First-principles data

Q: What does DFT-PBE give for a (010) thin film of WRe intermetallic (~9 Å thick ({110} of the parent cubic lattice), outermost Re replaced by Mn)?
A: The density of states within about 0.2 eV of the Fermi level is 0.972 states/eV per atom, the spin polarisation near the Fermi level is 10.42 % and the largest spin moment on one atom is 2.963 μB.

Task: estimate the DFT-PBE result for the D022-Ga3Ti(100) surface (space group I4/mmm) (slab thickness = 5.6 Å).
Answer: density of states within about 0.2 eV of the Fermi level 0.823 states/eV per atom

Task: estimate the DFT-PBE result for a sheet of ZrSe3 (space group P21/m) (2 layers) (remark: doubtful).
Answer: density of states within about 0.2 eV of the Fermi level 0.102 states/eV per atom

Q: What does WC give for the (100) surface of D022 VNi3 (space group I4/mmm) (5.3 Å film)?
A: The density of states within about 0.2 eV of the Fermi level is 1.451 states/eV per atom.